Simulation summary

Compound	Symmetry	System	Functional	Remark	Formation energy [eV]
orthorhombic AlGdO3	-	neutral vacancy on the Al sublattice, Al-rich regime	r2SCAN meta-GGA	-	13.01
3R-MoTe2	R3m	neutral Te vacancy, site 3a at 0 0 0.25, Te-rich	r²SCAN+rVV10	-	2.79
Pd2YGe2	I4/mmm	neutral vacancy on the Ge sublattice, Ge-rich regime	r2SCAN meta-GGA	-	1.90
L10 PdMn	P4/mmm	neutral vacancy on the Pd sublattice, Pd-rich regime	r2SCAN meta-GGA	-	2.32
Ba8V7O22	C2/m	neutral Ba vacancy, site 4i at 0.18 0 0.54, Ba-rich	r²SCAN+U	-	3.75
Ba2LaNbO6	C2/m	neutral Nb vacancy, Nb-rich	r2SCAN meta-GGA	-	15.64
Co6Nb7 mu phase	-	neutral vacancy on the Co sublattice, Co-rich regime	r2SCAN meta-GGA	-	2.06
ordered InSb0.5As0.5	P-4m2	neutral vacancy on the As sublattice, As-rich regime	r²SCAN+rVV10	-	2.65
CaGeO3 perovskite	Pnma	neutral vacancy on the Ca sublattice, Ca-rich regime	r2SCAN meta-GGA	-	10.31
Ba3Cr2O8	C2	neutral O vacancy, site 4c at 0.17 0.45 0.01, O-rich	r²SCAN+U	-	4.03
M'-type TaYO4	-	neutral vacancy on the Y sublattice, Y-rich regime	r2SCAN meta-GGA	-	15.05
monoclinic TiO	C2/m	neutral O vacancy, site 4i at 0.18 0 0.32, O-rich	r²SCAN+U	-	6.41
CdY2Ge2	P4/mbm	neutral vacancy on the Cd sublattice, Cd-rich regime	r2SCAN meta-GGA	-	1.19
Ni12Zr2P7	P-6	neutral vacancy on the Zr sublattice, 1d position, fractional coordinates 1/3, 2/3, 0.5, zirconium-rich environment	r2SCAN meta-GGA	-	3.05
Sr3CaIrO6	R-3c	neutral O vacancy, O-rich	r2SCAN meta-GGA	-	4.25
V2Zn4O9	P2_1	neutral vacancy on the Zn sublattice, Wyckoff 2a, (x, y, z) = (0.28, 0.7, 0.39), Zn-rich chemical potentials	r2SCAN meta-GGA	-	5.62
PdTiGe	P-62m	neutral vacancy on the Ti sublattice, Ti-rich regime	r2SCAN meta-GGA	-	2.58
Ti4C3N	R-3m	neutral vacancy on the C sublattice, Wyckoff 3a, (x, y, z) = (0, 0, 0), C-rich chemical potentials	r2SCAN meta-GGA	-	0.97
Nb2SrO4	Pbcm	neutral vacancy on the O sublattice, 4d site (0.49, 0.65, 0.25), under O-rich conditions	r2SCAN meta-GGA	-	5.93
Mn4WTa	P-3m1	neutral vacancy on the Ta sublattice, Ta-rich regime	r2SCAN meta-GGA	-	4.17
Ag2Ta4O11	R-3c	neutral Ag vacancy, Ag-rich	r2SCAN meta-GGA	-	1.21
Mg2B2O5	P-1	neutral vacancy on the Mg sublattice, 2i site at (0.23, 0.21, 0.35), Mg-rich conditions	r2SCAN meta-GGA	-	9.85
PdSrSi3	I4mm	neutral vacancy on the Sr sublattice, Sr-rich regime	r2SCAN meta-GGA	-	3.61
chalcopyrite ZnGeAs2	I-42d	neutral Ge vacancy, Ge-rich	r2SCAN meta-GGA	ends as As on Ge's site beside a vacancy of As	1.96
Mo2SbS2	P21/m	neutral Mo vacancy, site 2e at 0.34 0.25 0.52, Mo-rich	r2SCAN meta-GGA	-	2.34
orthorhombic LiBH4	-	neutral vacancy on the B sublattice, B-rich regime	r2SCAN meta-GGA	-	3.59
ilmenite-type MgGeO3	R-3	neutral Mg vacancy, Mg-rich	r2SCAN meta-GGA	-	9.73
orthorhombic ZrSrO3	Pnma	neutral vacancy on the Zr sublattice, Zr-rich regime	r2SCAN meta-GGA	-	16.13
ZnMn2O4	I41/amd	neutral Zn vacancy, Zn-rich	r²SCAN+U	-	3.84
orthorhombic ZrCaO3	-	neutral vacancy on the O sublattice, 8d (0.2, 0.56, 0.7), O-rich chemical potentials	r2SCAN meta-GGA	-	7.15
FeMn3Hf2	R-3m	neutral vacancy on the Mn sublattice, Mn-rich regime	r2SCAN meta-GGA	-	2.48
AlCu2La2	C2/c	neutral vacancy on the Cu sublattice, Cu-rich regime	r2SCAN meta-GGA	-	0.63